Simulation summary

r2SCAN+rVV10 gives C10H14AuF3N5O2P (P-1) a calculated direct band gap with SOC of 3.48 eV.